| Formula | System | Functional | Remark | Result |
|---|---|---|---|---|
| a-InGaZnO4 | O atom (bonded to 2 Ga and 1 Zn; 2.88 Å from the defect) at an O vacancy (charge +2; the missing O was bonded to 3 In and 1 Ga; nearest metals In at 2.2 Å, Ga at 2.4 Å, In at 2.4 Å, In at 2.6 Å and Ga at 3.4 Å) | LAK on r²SCAN geometries | such values missed their lab check; a learned potential made the glass | ¹⁷O quadrupole coupling C_Q (eQV_zz/h) 5.15 MHz |
| amorphous 4:2:3 indium-gallium-zinc oxide | O atom (bonded to 2 In and 1 Zn at 1.90 to 2.17 Å), melt-quench model no. 4, without defects | LAK on r²SCAN geometries | such values missed their lab check; a learned potential made the glass | ¹⁷O quadrupole coupling C_Q (eQV_zz/h) 5.78 MHz |
| amorphous In-Ga-Zn oxide (In:Ga:Zn = 1:4:1) | O atom (bonded to 2 Ga and 1 Zn; to 1 In, 1 Ga and 2 Zn without the defect; 3.51 Å from the defect) at an O vacancy holding one H (charge +1; as H on metal; the missing O was bonded to 1 In and 2 Ga; nearest metals Zn at 2.0 Å, In at 2.3 Å, Ga at 2.7 Å, Ga at 3.1 Å and Ga at 3.4 Å) | LAK on r²SCAN geometries | such values missed their lab check; a learned potential made the glass; includes a lasting rearrangement of the glass | ¹⁷O quadrupole coupling C_Q (eQV_zz/h) -5.68 MHz |
| amorphous 1:3:2 indium-gallium-zinc oxide | O atom (bonded to 1 In, 1 Ga and 1 Zn at 1.87 to 2.07 Å), melt-quench model no. 2, without defects | r²SCAN | such values missed their lab check; a learned potential made the glass | ¹⁷O quadrupole coupling C_Q (eQV_zz/h) 2.80 MHz; asymmetry parameter η of the electric field gradient tensor 0.46 |
| amorphous 1:1:4 indium-gallium-zinc oxide | O atom (bonded to 1 Ga and 3 Zn; 2.89 Å from the defect) at interstitial H (charge -1; as H on metal; nearest metals Ga at 1.5 Å, In at 2.3 Å, Zn at 2.5 Å, Zn at 2.5 Å and Zn at 3.1 Å) | LAK on r²SCAN geometries | such values missed their lab check; a learned potential made the glass; usually not the lowest form at this charge; includes a lasting rearrangement of the glass | ¹⁷O quadrupole coupling C_Q (eQV_zz/h) -3.16 MHz |